- MgHgSe2 (R3m): revTPSS hole mass (harmonic mean over directions) 0.143 m_e
- BaBiSe$_{2}$F (P4/nmm), +1.5% uniaxial strain along [110]: hybrid DFT (HSE06) (remark: doubtful: two programs disagree under PBEsol) hole mass (harmonic mean over directions) 0.259 m_e
- Sr$_{2}$Zr$_{3}$O$_{8}$ (strontium zirconium oxide) (C2/m): DFT (r2SCAN) hole mass (harmonic mean over directions) 2.255 m_e
- C$_{28}$H$_{12}$F$_{4}$N$_{4}$O$_{2}$S$_{2}$ (P$\bar{1}$), at 2 GPa: r2SCAN+D3(BJ) (remark: doubtful: two programs disagree under rVV10) hole mass (harmonic mean over directions) 1.076 m_e
- Mg$_{2}$CuGaSe$_{4}$ (magnesium copper gallium selenide) (I$\bar{4}$), at 6 GPa: DFT-PBEsol hole mass (harmonic mean over directions) 0.447 m_e
- PbMgSSe (R-3m): DFT-PBEsol hole mass (harmonic mean over directions) 0.256 m_e
- RbF$_{5}$ (rubidium fluoride) (I4$_{1}$/amd), on the lattice of KF5: DFT-PBEsol hole mass (harmonic mean over directions) 0.598 m_e
- ZnSb$_{2}$O$_{6}$ (C2/m): HLE16 (remark: doubtful) hole mass (harmonic mean over directions) 5.066 m_e
- Cd$_{5}$Zn$_{2}$Te$_{7}$ (cadmium zinc telluride) (R3m): DFT (LDA) hole mass (harmonic mean over directions) 0.129 m_e
- SiSe$_{2}$ (Ibam), -1.5% uniaxial strain along [100]: N12 hole mass (harmonic mean over directions) 1.607 m_e
- HgZrF$_{6}$ (mercury zirconium fluoride) (P$\bar{3}$1c): GLLB-SC (remark: doubtful) hole mass (harmonic mean over directions) 2.812 m_e
- defect chalcopyrite CdAl$_{2}$Se$_{4}$ (I$\bar{4}$): DFT-PBEsol (remark: doubtful) hole mass (harmonic mean over directions) 0.389 m_e
- monoclinic MgWO$_{4}$: TM (remark: doubtful) hole mass (harmonic mean over directions) 3.526 m_e
- Ca$_{2}$Ga$_{2}$O$_{5}$ (calcium gallium oxide) (Ima2), +1% biaxial strain in the (001) plane: DFT (r2SCAN) (remark: doubtful) hole mass (harmonic mean over directions) 1.037 m_e
- CdSnO$_{3}$ (cadmium tin oxide) (R32): DFT (r2SCAN) (remark: doubtful) hole mass (harmonic mean over directions) 1.634 m_e
- MgZn$_{4}$O$_{5}$ (magnesium zinc oxide) (Immm): DFT-PBEsol (remark: doubtful) hole mass (harmonic mean over directions) 1.013 m_e